Computed values

[PBEsol] Ga3Al3P4Bi2 (Pmm2): bulk elastic modulus = 68 GPa
[PET-MAD-S 1.6 (machine-learned potential)] CTiV (P3m1, #156), (1+1) SL (remark: doubtful: the cell is unstable against strain in DFT): bulk elastic modulus = 166 GPa
[PBEsol] TiPtAu (P4/nmm, #129): bulk elastic modulus = 200 GPa
[rVV10] ZnPSe2S (P-1, #2): bulk elastic modulus = 32 GPa
[PBEsol] Nb2W4Mo3 (P-3m1): bulk elastic modulus = 275 GPa
[rVV10] V2PtS2Se4 (P3m1, #156): bulk elastic modulus = 45 GPa
[PET-OMat-S (machine-learned potential)] SrBe2P2 (P-3m1, #164): bulk elastic modulus = 72 GPa
[HSE06] ZrRu2Zn (P4/mmm, #123): bulk elastic modulus = 196 GPa